tetragonal PuCo₂Si₂ [I4/mmm], (103) face, Co termination above Si
functional: DFT (r2SCAN)
outer atoms move out from slab middle (Co): -0.24 Å

tetragonal CuCdF₄ [I4/mcm], (100) face, 2 F termination above CuCd
functional: DFT (r2SCAN)
outer atoms move out from slab middle (F): -0.05 Å

TaV2C [Cmcm], (010) surface, ending in C over 2 V
functional: DFT (r2SCAN)
outer atoms move out from slab middle (C): -0.39 Å

orthorhombic AuTaTe₅ [Cmcm], (010) face, Te termination above 4 Te
functional: r2SCAN+rVV10
outer atoms move out from slab middle (Te): 0.00 Å

orthorhombic Sr₂YGaS₅ [Cmc2₁], (010) face, S termination above S
functional: DFT (r2SCAN)
outer atoms move out from slab middle (S): -0.12 Å

tetragonal BaSc₂Bi₂S [P4/mmm], (001) face, a half layer of Ba termination above Bi
functional: r2SCAN+rVV10
outer atoms move out from slab middle (Ba): -0.57 Å

2H-CuAlO₂ [P6₃/mmc], (101̄0) face, CuO₂ termination above 2 Al
functional: DFT (r2SCAN)
outer atoms move out from slab middle (Cu): 0.00 Å
outer atoms move out from slab middle (O): -0.02 Å

cubic TbAl₂ [Fd3̄m], (100) face, a half layer of Tb termination above 2 Al
functional: DFT (r2SCAN)
outer atoms move out from slab middle (Tb): -0.07 Å